{"formula": "La2Lu2Te2SeS", "sg": "P2/m", "xc": "AM05", "remark": "doubtful: it includes the strain energy of another functional's geometry", "E_form [eV atom⁻¹]": -1.6}
{"formula": "Hf3ZrC2N2", "sg": "No. 99", "case": "neutral hafnium vacancy defect (VHf) (site 1 of 3), 32-atom supercell", "xc": "r2SCAN", "remark": "doubtful", "D(E) averaged from about 0.4 eV below to about 0.4 eV above EF [states/eV per atom]": 0.215}
{"formula": "PdIn", "sg": "No. 198", "case": "(001) facet, d_slab = 5.2 Å", "xc": "HSE06", "workfunction [eV]": 4.4}
{"formula": "La2Y3LuO9", "sg": "No. 156", "case": "neutral lutetium antisite on the yttrium site (LuY) (site 2 of 3), 45-atom supercell", "xc": "r2SCAN", "average outward relaxation of the first-neighbor shell around the defect [angstrom]": -0.022, "largest displacement magnitude among host-lattice atoms [angstrom]": 0.032}
{"formula": "ZrNi5Al4", "sg": "No. 123", "case": "neutral nickel vacancy defect (VNi) (site 2 of 3), 40-atom supercell, elemental reference states", "xc": "r2SCAN", "defect formation enthalpy ΔHf [eV]": 1.6}
{"formula": "Ta2SnO6", "sg": "No. 12", "case": "(010) facet, d_slab = 3.8 Å", "xc": "HISS", "VBM depth below vacuum [eV]": 6.6}
{"formula": "ZnHfN2", "sg": "No. 156", "case": "(11-20) facet, d_slab = 4.8 Å", "xc": "HSE06", "average nearest-neighbor distance [angstrom]": 1.939, "slab thickness between the outermost nuclei [angstrom]": 3.674, "min. internuclear distance [angstrom]": 1.844}
{"formula": "AuCu2Zn", "sg": "Pmm2", "xc": "PBEsol", "volume per atom [Å³ per atom]": 13}
{"formula": "CdZnIn4O8", "sg": "C2/m", "case": "neutral Zn interstitial, 28-atom cell, from the pure elements", "xc": "r2SCAN", "defect formation enthalpy ΔHf [eV]": 2.0}
{"formula": "D022 NbPd3", "sg": "No. 139", "case": "lithium at the palladium position (LiPd) (site 1 of 2), 16.7% Li-doped", "xc": "LDA", "D(E) averaged from about 0.4 eV below to about 0.4 eV above EF [states/eV per atom]": 0.595}
{"formula": "L12-ordered CoPt3", "case": "zinc at the cobalt position (ZnCo), 1 out of 8", "xc": "r2SCAN", "remark": "doubtful", "total spin magnetic moment of the cell [μ_B]": 19.74}
{"formula": "Pt3AuZn2", "sg": "No. 123", "case": "neutral platinum vacancy defect (VPt) (next to 4 Au, 4 Pt and 4 Zn), 24-atom supercell", "xc": "r2SCAN+rVV10", "D(E) averaged from about 0.4 eV below to about 0.4 eV above EF [states/eV per atom]": 0.302}